Simulation summary

We ran r²SCAN on r²SCAN+rVV10 geometries on a surface O atom (bonded to 3 La, and to Al of the adsorbate; 0.3 Å below the adsorbate-free surface's top heavy atom) beside the adsorbed product of the step O-H* + AlCl3 → O-AlCl2* + HCl on hydroxylated hexagonal La2O3(0001) (10.0 OH/nm²) (adsorption density 0.83 nm⁻²) (remark: one of several forms of this termination; the surface is metastable, as it has a lower form; the product may have lower forms; a little less sure, as it converged slowly) and found that its Bader charge of O (with the core hole, counting its charge) is -0.88 e.
We ran optB86b-vdW on a bilayer of ZrSSe (S-Zr-Se from the bottom) on GaSe sliding from AbbA BaC to AbbA CbA stacking (sites labeled bottom to top, uppercase for anions and lowercase for cations, strained to the same lattice parameter) (remark: not checked against measurements; sensitive to the choice of valence shells) and found that its interlayer binding energy (in AbbA CbA stacking) is 20.56 meV/Å², its sliding barrier (out of AbbA CbA stacking) is 23.29 meV per unit cell, its sliding barrier per area (out of AbbA CbA stacking) is 1.922 meV/Å², its sliding barrier (out of AbbA BaC stacking) is 6.94 meV per unit cell and its peak interlayer shear stress (out of AbbA CbA stacking) is 387 MPa.
When a complex of substitutional lithium on the aluminum site and substitutional sulfur on the nitrogen site in AlN (charge 0, spin 1/2, about Cs symmetry, nucleus: Al with 4 N at 1.89 to 1.90 Å, 1.89 Å from the atom with the most spin) is calculated with PBEsol on HSE06 geometries (remark: the isotropic part lacks core polarization), the isotropic ²⁷Al hyperfine coupling a is -18.1 MHz and the axial ²⁷Al hyperfine coupling b (A∥ = a + 2b) is 0.56 MHz.
When an N atom (bonded to 2 C and Zr, and to Zr of the surface; one of 2 alike) of intact adsorbed Zr(NEtMe)4 on bare monoclinic ZrO2(-111) (coverage 0.75 per nm²) is calculated with r²SCAN ΔSCF on r²SCAN+rVV10 geometries (remark: not checked against measurements), the core-level N 1s binding-energy shift (relative to N bonded to 2 C and Zr in gaseous Zr(NEtMe)4) is -0.15 eV, the initial-state part of the N 1s shift (relative to N bonded to 2 C and Zr in gaseous Zr(NEtMe)4) is 0.87 eV and the final-state (screening) part of the N 1s shift (relative to N bonded to 2 C and Zr in gaseous Zr(NEtMe)4) is -1.02 eV.
When a C atom (bonded to H, O and 2 C) of intact adsorbed iPrOH on clean GaN(10-10) (adsorption density 1.01 nm⁻²) is calculated with r²SCAN on r²SCAN+rVV10 geometries (remark: at best metastable, as a reacted form is lower), the Bader charge of C (ground state) is 0.48 e, the Bader charge of C (with the core hole, counting its charge) is -0.59 e and the adsorbate's gain of Bader electrons with the core hole (which overstates the charge transfer) is 0.17.
We ran PBEsol on a complex of the carbon interstitial and a hafnium-site vacancy in orthorhombic HfAl in Cmcm (remark: not checked against measurements; a lower pair with a displaced host atom isn't counted; only metastable, as the same atoms are lower as a pair) and found that its formation energy relative to that of C's most stable site (extreme Hf-rich limit, where a native defect costs no energy) is 3.87 eV, its formation energy relative to that of C's most stable site (extreme Al-rich limit, where a native defect costs no energy) is 2.71 eV and its formation energy relative to that of C's most stable site (chemical potentials midway between their two extremes) is 3.29 eV.
We ran r²SCAN+rVV10 on one He atom on free-standing monolayer 1H-MoS2 with a hole of one ring (three Mo and three S columns) (at the bottom of the physisorption potential well) and found that its size of the largest atomic moment that opposes the main one (in its PAW sphere) is 0.26 μB and its size of the largest atomic moment (in its PAW sphere) is 0.43 μB.
We ran harmonic transition-state theory on rev-vdW-DF2 on the reaction Rh(C2H4)(Cp)* → Rh(C2H4)* + (Cp)* on Rh(100) (remark: this method missed its lab check on barriers; the barrier may be far too high, as the path may not begin at the reactant's lowest pose) and found that its log10 of the backward rate constant in s⁻¹ (300 °C, per site at unit coverages) is 3.6.
When substitutional Al on an Ga site near the amorphous HfO2/amorphous InGaZnO4 interface (at a depth of 2.9 Å in amorphous InGaZnO4 from interface 1) is calculated with HSE06 (remark: one site in one model; shallow levels aren't counted), the stable charge with the Fermi level at the VBM of amorphous InGaZnO4 is 2 e and the stable charge with the Fermi level at the CBM of amorphous InGaZnO4 is 0.00 e.
When a complex of substitutional lanthanum on the zirconium site and substitutional titanium on the hafnium site in ordered Hf0.5Zr0.5O2 in Pc (polar orthorhombic phase, Hf and Zr in alternate (001) planes, charge 0, spin 1/2, about C1 symmetry, nucleus: La with 8 O at 2.31 to 2.82 Å, part of the defect, 4.44 Å from the atom with the most spin) is calculated with DD-PBE0 on HSE06 geometries (remark: a lower, rearranged state exists; the isotropic part lacks core polarization), the isotropic ¹³⁹La hyperfine coupling a is 63.4 MHz and the axial ¹³⁹La hyperfine coupling b (A∥ = a + 2b) is 26.9 MHz.
We ran r²SCAN molecular dynamics on the recoil ejection of Cl from the surface of Cl-modified Al(111) (3.6 Cl nm⁻² added to the bare surface) (outermost Cl atom with 1 Cl-Al bond to the surface, recoil along the outward surface normal, 0.83 nm² cell, 0 K) (remark: this method missed its lab check on differences between elements' cohesive energies) and found that its threshold recoil energy (at which the Cl leaves as fragment of 1 Cl and 1 Al) is 4.03 eV.
We ran HSE06 on an O vacancy near the interface of SiO2 on the polar faces of 4H-SiC (model 3) (0.8 Å into the amorphous SiO2 from interface 1, the Si face, (0001), of 4H-SiC against SiO2, at a site bonded to 2 Si) (remark: one site in one model; shallow levels aren't counted) and found that its stable charge across the gap of 4H-SiC is 0.00 e.
When the reaction N-H* + AlMeCl2 → N-AlCl2* + CH4 (first ligand exchange) on (0001)-oriented beta-Si3N4 with surface concentrations of 6.0 NH2/nm2 and 6.0 NH/nm2 (cell area 1.50 nm²) is calculated with r²SCAN+rVV10, the zero-point correction to the activation barrier (from the adsorbed state) is -0.15 eV, the zero-point correction to the transition-state energy (relative to the separated reactants) is -0.07 eV, the zero-point correction to the adsorption energy before reaction is 0.08 eV and the zero-point correction to the reaction energy (from the separated reactants to the separated products) is -0.01 eV.
We ran LAK ΔSCF on r²SCAN geometries on an O atom (neighbours Zn at 1.98 Å (which has 4 O), Zn at 2.00 Å (4 O), In at 2.08 Å (5 O), In at 2.29 Å (6 O)) in amorphous In-Zn-O with In:Zn = 1:5 (pristine structure from quench run 5) (remark: not checked against measurements; a learned potential made the glass) and found that its core-level O 1s binding-energy shift (relative to its element's mean in the defect-free film) is -0.21 eV.
When bond cleavage in adsorbed CCHCHCHCHC yielding CCHCHCCHC* + H* on the Mo/Si termination of tetragonal MoSi2(110) is calculated with optB88-vdW//rev-vdW-DF2 (remark: not checked against measurements), the reaction energy (each species adsorbed separately) is 0.16 eV.
We ran r²SCAN+rVV10 on the reaction O-Al(NMe2)2* + NH3 → O-Al(NH2)(NMe2)* + HNMe2 (co-reactant's ligand exchange; following O-H* + Al(NMe2)3 → O-Al(NMe2)2* + HNMe2; the grafted Al is bonded to one O and one OH of the surface) on OH-terminated α-cristobalite SiO2(101) with 4.9 OH nm⁻² as single silanols (cell area 1.63 nm²) (remark: the saddle covers only a later part of the step) and found that its zero-point correction to the activation barrier (from the adsorbed state) is -0.09 eV and its zero-point correction to the transition-state energy (relative to the separated reactants) is 0.05 eV.
We ran ωB97X-D3(BJ) on an intermediate of the gas-phase ligand exchange Pt(CH3)2(cod) + SiH(CH3)3 → PtH(CH3)(cod) + Si(CH3)4 (singlet, whose only reacting bonds are the old Pt-C and the new Pt-H; cod: 1,5-cyclooctadiene) and found that its Pt-C distance (bond that the reaction breaks) is 2.16 Å, its Pt-C Mayer bond order (bond that the reaction breaks) is 0.86, its Si-H distance (bond that the reaction breaks) is 2.69 Å, its Si-H Mayer bond order (bond that the reaction breaks) is 0.05, its Pt-H distance (bond that the reaction forms) is 1.61 Å and its Pt-H Mayer bond order (bond that the reaction forms) is 0.76.
When the transition state of the gas-phase ligand exchange WOF4 + SiCl4 → WOClF3 + SiCl3F (singlet path) is calculated with ωB97X-D3(BJ), the Si-F distance (forming bond) is 2.14 Å and the Si-F Mayer bond order (forming bond) is 0.32.
We ran PBE0-D3(BJ)//ωB97X-D3(BJ) on the gas-phase dissociative ionization e⁻ + AsMe2(NEtMe) → AsMe2 + NEtMe⁺ (rearranged) + 2 e⁻ (remark: not checked against measurements) and found that its thermochemical threshold energy at 0 K is 7.55 eV.
When the isolated In adatom on Ag(111) at an A step (square microfacet) is calculated with transition-state theory on RPBE with r²SCAN+rVV10's prefactor (remark: the same calculation in r2SCAN+rVV10 missed its lab check on barriers), the rate per path of hopping along the step's foot (25 °C) is 6.5e+09 s⁻¹, the rate per path of hopping along the step's foot (100 °C) is 2e+10 s⁻¹ and the rate per path of hopping along the step's foot (250 °C) is 7.6e+10 s⁻¹.
When a complex of substitutional calcium on the yttrium site and substitutional silicon on the yttrium site in cubic Y2O3 in Ia-3 (charge -1, spin 1/2, on the Y site with 6 O at a mean 2.28 Å and the Y site with 6 O at a mean 2.28 Å, about C1 symmetry, nucleus: O with 4 Y at 2.23 to 2.30 Å, 4.25 Å from the atom with the most spin) is calculated with PBEsol on HSE06 geometries (remark: this charge is never the stable one), the isotropic ¹⁷O hyperfine coupling a is -15.9 MHz, the axial ¹⁷O hyperfine coupling b (A∥ = a + 2b) is -3.10 MHz, the quadrupole coupling eQVzz/h of ¹⁷O is -0.99 MHz and the net spin on the atom (in its Voronoi cell) is 0.061 electrons.
We ran LAK on r²SCAN geometries on InAlP2 in the P-4m2 structure with 12.5% Ge occupancy of the Al sublattice (1.4×10²¹ cm⁻³) (ordered alloy, periodically repeated neutral dopants, lattice constants fixed at the undoped r2SCAN values, no SOC) (remark: not checked against measurements) and found that its share of the conduction band edge on Ge is 5.2 % and its spin splitting of the conduction band edge (minority minus majority) is 0.028 eV.
We ran binary-encounter-Bethe (BEB) theory on G0W0 levels//ωB97X-D3(BJ) on gaseous Pt(PF3) (name: (trifluorophosphine)platinum) (remark: not checked against measurements) and found that its peak total electron-impact ionization cross section is 13.7 Å² and its electron energy at the peak of the ionization cross section is 86 eV.
We ran CCSD(T)//ωB97X-D3(BJ) on the gas-phase dissociative ionization e⁻ + BMe2(NC4H8) → BMe2 + NC4H8⁺ (rearranged) + 2 e⁻ (ligand: pyrrolidino) (remark: not checked against measurements) and found that its thermochemical threshold energy at 0 K is 10.59 eV.